harmonic transition-state theory on optB88-vdW//rev-vdW-DF2 predicts that the reaction Si3H8* → SiH3SiHSiH3* + H* on Si-terminated CoSi2(111) precovered with 3.4 acac per nm² (1.49 nm² cell, acac: acetylacetonate) (remark: the same calculation in rev-vdW-DF2 missed its lab check on clean surfaces' barriers; the layer has a lower arrangement that the search missed; the barrier may be too high, as the path starts above the reactants' lowest state; the surface itself rearranges; the layer rearranges into a higher form than its reference, and a lower one may exist; the barrier may be too low, as DFT didn't follow the whole path) has a log10 of the forward rate constant in s⁻¹ (200 °C) of -2.7, a log10 of the forward rate constant in s⁻¹ (300 °C) of -0.3, a log10 of the forward rate constant in s⁻¹ (400 °C) of 1.4 and a log10 of the reaction probability per collision from the gas (300 °C, if the layer doesn't block it) of -12.5.
harmonic transition-state theory on RPBE//rev-vdW-DF2 gives the reaction SiH2I2* → SiH2I* + I* on Si-terminated IrSi(011) (axes b < a < c) precovered with 2.5 CH2CHCH2 per nm² (slab area 1.57 × 10⁻¹⁴ cm² per cell) (remark: it may split as it lands; the saddle is mainly another motion than the bond's breaking; the reactant is unbound in this method, so this means little) a log10 of the forward rate constant in s⁻¹ (200 °C) of -5.6, a log10 of the forward rate constant in s⁻¹ (300 °C) of -2.4 and a log10 of the forward rate constant in s⁻¹ (400 °C) of -0.2.